Calculated properties

| crystal | symmetry | case | method | remark | result |
|---|---|---|---|---|---|
| gas-phase dissociation GaMe2(OiPr)⁻ → GaMe2⁻ + OiPr | - | - | ωB97M-V//ωB97X-D3(BJ) | not checked against measurements | E_diss at 0 K 3.15 eV |
| disilicon dinitride oxide | Cmc2₁, No. 36 | As on the O site | DFT-r2SCAN | - | net atomic charge of As from Bader analysis, defect charge state +3 0.65 e; net atomic charge of As from Bader analysis, defect charge state +2 0.12 e; net atomic charge of As from Bader analysis, defect charge state 0 -1.11 e; net atomic charge of As from Bader analysis, defect charge state -1 -1.62 e |
| polar orthorhombic (Pca21) HfO₂ | - | (001)-oriented film under +3% epitaxial (biaxial) strain, coherent switching by the shift-across (SA) path through Pbcm | DFT-PBEsol | not checked against measurements | ferroelectric switching barrier 173.5 meV per formula unit; ½ΔP on switching, c-axis component 73.0 μC cm⁻² |
| Si–O bond cleavage in Si(OH)₃-OSi(OH)₃ (a cluster model of SiO₂) by aqueous F⁻ in the presence of NH₄⁺ | - | associative reaction path, 1 M etchant as a preformed complex, 3 added explicit waters | PBE0-D3(BJ)/SMD//B3LYP-D4 | this method missed its lab check; the change with temperature is unreliable | log10 of the per-bond transition state theory rate in s⁻¹ at 80 °C with 1 M preformed etchant complex 4.0 |
| amorphous Ga-Zn-O with Ga:Zn = 1:5 | - | Zn atom (bonded to 4 O; 3.72 Å from the defect) (the lower in coupling of 2 such) at an O vacancy holding two H (charge +2; as one H on metal and a hydroxyl; the missing O was bonded to 2 Ga and 1 Zn; nearest metals Ga at 1.4 Å, Zn at 1.9 Å, Ga at 2.3 Å, Zn at 3.6 Å and Zn at 3.6 Å) | LAK on r²SCAN geometries | such values missed their lab check; a learned potential made the glass; includes a lasting rearrangement of the glass | C_Q (e²qQ/h) of ⁶⁷Zn -16.8 MHz |
| H_i near the Al₂O₃/GaN(0001) interface | - | z = 0.8 Å into the GaN from interface 2, GaN N face (0001̄) against Al₂O₃, coordination 1 N (q = +1) and 3 Al (q = -1) | DFT-HSE06 | one site in one model; its depth differs with its charge | net spin polarization N↑ − N↓ in charge state -1 0.00 μB; shortest interatomic distance from the H atom to a bonded neighbour, Al, charge state -1 1.634 Å; IAO charge on the hydrogen atom (q = -1) -0.31 e |
| otherwise H-covered Si(001)-2×1 | - | reaction SiF4(g) → SiF3* + F* (dissociative adsorption) at the two atoms of one dimer (bare Si and bare Si), 2.36 nm² cell | transition-state theory on r²SCAN+rVV10 | this method missed its lab check on barriers | lg(r/s⁻¹) per vacant site for reaction from the gas phase at 400 °C and 1 Torr 1.4; lg(r/s⁻¹) per vacant site for reaction from the gas phase at 600 °C and 1 Torr 1.7; lg(r/s⁻¹) per vacant site for reaction from the gas phase at 800 °C and 1 Torr 1.9; lg(r/s⁻¹) per vacant site for reaction from the gas phase at 1000 °C and 1 Torr 2.0; log10 k for the surface reaction of the adsorbed reactant (k in s⁻¹, 400 °C) 9.7; log10 k for the surface reaction of the adsorbed reactant (k in s⁻¹, 600 °C) 10.2 |
| polar Pca2₁ HfO₂ with cation-site fractions of 6.25% In and 6.25% Nb | - | cell relaxed to zero stress, single Hf₂₈In₂Nb₂O₆₄ SQS, all units switched together via the tetragonal structure | r²SCAN+rVV10 | not checked against measurements; the tetragonal structure is distorted | ferroelectric switching barrier 76.2 meV per formula unit; energy of the switched state relative to the initial state, with the dopant sites unchanged -1.2 meV per formula unit; ½ΔP on switching, c-axis component 54.1 μC cm⁻² |
| gaseous InF2Cl | - | name: chlorodifluoroindium | PBE0-D3(BJ)//ωB97X-D3(BJ) | not checked against measurements | first vertical ionization energy 12.39 eV; AIE 11.67 eV; electron affinity at the fixed neutral geometry 1.36 eV; adiabatic electron affinity Eea 2.46 eV; vertical detachment energy of the anion 3.52 eV |
| alpha-alumina | - | Nb on the Al site, 1×10²⁰ cm⁻³ of defects in the +2 charge state, neglecting phonon-carrier scattering | HSE06 (partly with r²SCAN force constants) + T-matrix and Boltzmann transport | the same calculation in r2SCAN missed its lab check on dopants that give free carriers; the defect's scattering is probably a little low; may not be converged in the phonon mesh | in-plane (⊥ c) lattice thermal conductivity at room temperature 26.8 W/(m·K); phonon thermal conductivity parallel to the c-axis at room temperature 27.5 W/(m·K) |
| vapor-phase elimination of atomic F from GaFI₂ to give GaI₂ | - | - | ωB97M-V//ωB97X-D3(BJ) | not checked against measurements | D_0 5.02 eV |
| monoclinic (P21/c) ZrO2 with Al on 6.25% of the cation sites, Ge on 3.12% of the cation sites and compensating vacancies on 1.56% of the O sites | - | stress-free, one quasi-random Zr29Al2GeO63 cell | r²SCAN+rVV10 | - | ρ 5.666 g cm⁻³; effective polar phonon frequency ω_eff 346 1/cm |
| (3-aminopropyl)triethoxysilane adsorbed on β-Si3N4(0001) with 6.0 F and 6.0 NH per nm² | - | coverage 0.67 per nm², intact | r²SCAN+rVV10 | - | surface distortion energy 0.03 eV; adsorbate deformation energy 0.08 eV; interaction energy of adsorbate and substrate frozen in their adsorbed geometries -1.07 eV; nonlocal vdW term of the adsorption energy -0.61 eV |
| gallium nitride | F4̄3m, No. 216 | twin lamella with a thickness of 3d (d = interplanar spacing) on (111), both boundaries taken together | DFT-r2SCAN | - | expansion normal to the fault plane -0.01 Å; fault-induced potential step ΔV (electron potential energy), crossing towards the cation face 0.177 eV |
| isolated neutral Tc–Pb diatomic system | - | state: lowest found, energy reference: free atoms | scalar-relativistic PBE0 | not checked against measurements; lacks spin-orbit coupling, which matters here | interaction energy at a separation of 1.8 Å 9.248 eV; interaction energy at a separation of 2 Å 2.126 eV; interaction energy at a separation of 2.2 Å -1.014 eV; interaction energy at a separation of 2.4 Å -2.185 eV |
| amorphous In-Ga-Zn-O (In:Ga:Zn = 1:3:2) | - | O atom (bonded to 2 Ga and 1 Zn; 2.94 Å from the defect) at an O vacancy (charge 0; the missing O was bonded to 3 Ga; nearest metals Ga at 1.4 Å, Ga at 1.7 Å, Ga at 2.1 Å, Ga at 3.5 Å and Ga at 3.5 Å) | DFT-r2SCAN | not checked against measurements; a learned potential made the glass; with the core hole its sign may differ | initial-state oxygen 1s core-electron binding energy minus its mean value in the film without defects -0.39 eV; initial-state O 1s core-level binding energy shift relative to the same atom in the defect-free structure -0.13 eV |
| bare (111)-oriented aluminum surface | - | Cl atom (bonded to Al of the surface; Cl-surface Al 2.18 Å) of the adsorbed product of the step MoO2Cl* → MoO2* + Cl* (earlier: MoO2Cl2 dissociates at its bond to Cl), adsorbed at a surface density of 0.91 × 10¹⁴ per cm² | r²SCAN on r²SCAN+rVV10 geometries | the product may have lower forms | Cl Bader charge (ground state) -0.83 e; net Bader charge of the core-ionized chlorine atom, core-hole charge included -0.10 e; Bader electrons gained by the adsorbate upon core-hole creation (overestimates the charge transfer) 0.31 |
| alpha-Ga2O3 | R-3c | Sn on Ga's site, with the pure elements as reservoirs | rev-vdW-DF2 with HSE06 band edges | not checked against measurements | formation energy (EF = Eg/2) 0.52 eV; equilibrium charge state for a mid-gap Fermi level 1 e |
| α-cristobalite SiO2(101) with 4.9 single silanols per nm² | - | band of the antisymmetric Ru-C stretch of CH bonded to two C and Ru (mixed with the skeletal bend at CH bonded to two C and Ru; one mode per cell) at the reacting site after the step O-H* + Ru(EtCp)(dmpd) → O-Ru(EtCp)* + Hdmpd (dmpd = 2,4-dimethylpentadienyl), 1.6 nm² cell | rev-vdW-DF2 | such values missed their lab check in r2SCAN+rVV10; the product may have lower forms | ω_harm 476 1/cm |
| the reaction OH* → H* + O* on Si-terminated C49-TiSi2(021) (axes a < c < b) | - | - | rev-vdW-DF2 | not checked against measurements | reaction energy relative to isolated adsorbed species, without coadsorbate interactions -0.40 eV |
| Al(CH₃O)(CH₃)* dissociation to Al(CH₃O)* + CH₃* on Al₃Ta(110)-Al | - | - | rev-vdW-DF2 | this method missed its lab check | energy barrier for the surface reaction from the adsorbed initial state 1.00 eV |
| monoclinic HfO₂, space group P21/c, with Ga on 9.38% and P on 9.38% of cation sites | - | zero external stress, random alloy modelled by one Hf₂₆Ga₃P₃O₆₄ SQS | DFT (LDA) | not checked against measurements | calculated electronic band gap (counting any defect levels) 3.7 eV |
| rearranged form of fluorinated monoclinic ZrO2(-111), with F, after replacing 1.5 O per nm² by 2 F each | - | removal of one surface atom as ZrF4(g), 1.33 nm² cell | HSE06//r²SCAN+rVV10 | not checked against measurements; a rebuilt layer, which a real surface needn't reach; an upper bound | energy required for removal at the least strongly held site found, any ligands being taken from the surface 1.58 eV |
| AuCd-type MoPt | - | r²SCAN geometry, b < a < c setting | PBEsol + Boltzmann transport with a constant relaxation time | the same calculation in r2SCAN missed its lab check on Hall coefficients for a constant mean free path; so anisotropic that a polycrystal's value can lie far from the mean | ordinary Hall coefficient for B ∥ a and ωcτ ≪ 1 at 295 K (RH < 0 for electrons) 3.60 ×10⁻¹⁰ m³/C; ordinary Hall coefficient R0 at 295 K in a weak field parallel to b (negative for electron-like carriers) 5.96 ×10⁻¹⁰ m³/C; initial slope dρ_H/dB of the ordinary Hall resistivity at 295 K for B ∥ c (negative if electron-like) 1.57 ×10⁻¹⁰ m³/C; ordinary Hall coefficient R0 in the weak-field limit at 295 K, averaged over directions (negative for electron-like carriers) 3.71 ×10⁻¹⁰ m³/C |
| SrTiO₃ with the perovskite structure | - | (110) film clamped to the lattice of SrIrO3, space group Cc, pseudocubic axes a ≤ b | DFT (LDA) | not checked against measurements | length of lattice vector a 3.859 Å; b 3.859 Å; lattice parameter c 3.894 Å; volume per f.u. 57.98 Å^3; mean octahedron–anion–octahedron bond angle 170.2 deg; maximum deviation of the cell angles from 90° 1.1 deg |
| bilayer of H-WSTe (S-W-Te from the bottom) on WSe2 sliding from AbA BcB to AbA CaC stacking | - | sites labeled bottom to top, uppercase for anions and lowercase for cations, strained to the same lattice parameter | rev-vdW-DF2 | not checked against measurements; sensitive to the choice of valence shells | interlayer binding energy (in AbA BcB stacking) 23.11 meV/Å²; sliding barrier (out of AbA BcB stacking) 22.13 meV per unit cell; sliding barrier per area (out of AbA BcB stacking) 2.315 meV/Å²; barrier to in-plane interlayer translation out of AbA CaC stacking 13.77 meV per unit cell; peak interlayer shear stress (out of AbA BcB stacking) 580 MPa |
| second saddle point along the path for aqueous-phase Si–N cleavage by OH⁻ in a Si(NH₂)₃–NH₂ cluster representing silicon nitride | - | 3 further explicit waters, etchant at 1 mol/L, associative path; at this point: H transfer | B3LYP-D4/C-PCM | - | Si–N_LG distance (LG: leaving group) 1.924 Å; magnitude of the imaginary wavenumber 957 1/cm |
| lead-doped tetragonal HfO₂ (space group P42/nmc) with Pb on 9.38% of its cation sites and compensating vacancies on 4.69% of its O sites | - | zero external stress, random alloy modelled by one Hf₂₉Pb₃O₆₁ SQS | DFT-PBEsol | the same calculation in r2SCAN+rVV10 missed its lab check; the tetragonal cell is distorted, and is tetragonal only on average | energy difference from the polar Pca2_1 phase, E − E(Pca2_1) -15.5 meV per formula unit |
| nickel monoaluminide | Pm3̄m, No. 221 | Al vacancy | DFT-r2SCAN | not checked against measurements; its lowest form is Ni vacancy plus Ni on Al's site | migration volume ΔVm 6.3 Å^3; Vineyard prefactor 9.5 THz; modulus of the transition state's imaginary vibrational frequency 5.0 THz |
| isolated neutral Cd–La diatomic system | - | lowest electronic state found, head-on collision, vs. center-of-mass energy | scalar-relativistic CCSD(T) | not checked against measurements | r_min at 1 eV 2.517 Å; r_min at 10 eV 1.908 Å; r_min at 30 eV 1.579 Å; r_min at 100 eV 1.250 Å; r_min at 300 eV 0.993 Å; r_min at 1000 eV 0.734 Å |
| the aqueous cleavage of the Si-N bond of Si(NH2)3-NH2 (a cluster model of silicon nitride) by HO2⁻ (keeping its O-O bond) | - | 3 further explicit waters, etchant at 1 mol/L, associative path | LC-ωPBE-D3(BJ)/SMD//B3LYP-D4 | this method missed its lab check | ΔG of the product complex vs. separated reactants (25 °C) -29.5 kJ/mol |
| bare (0001)-oriented ruthenium surface | - | surface Ru atom (bonded to 9 Ru, and to W of the adsorbate; 0.1 Å above the adsorbate-free surface's top heavy atom) beside the adsorbed product of the step WCl5 → WCl4* + Cl*, adsorbed at a surface density of 0.99 × 10¹⁴ per cm² | r²SCAN on r²SCAN+rVV10 geometries | the product may have lower forms | Ru Bader charge (ground state) -0.18 e; net Bader charge of the core-ionized ruthenium atom, core-hole charge included -0.48 e |